Simulation summary

| Compound | Symmetry | Method | Result |
|---|---|---|---|
| triclinic Cs<sub>2</sub>TeBrClF<sub>4</sub> | P-1 | DD-r2SCANH with spin-orbit coupling | calculated energy band gap 6.6 eV |
| orthorhombic Zr<sub>25</sub>Pd<sub>3</sub>Ge<sub>12</sub> | Ama2 | r²SCAN | mass density 7.24 g/cm^3; ΔE vs. competing phases 39 meV per atom; atomization energy per atom 5.80 eV per atom; density of states at the Fermi level 0.64 per eV per atom |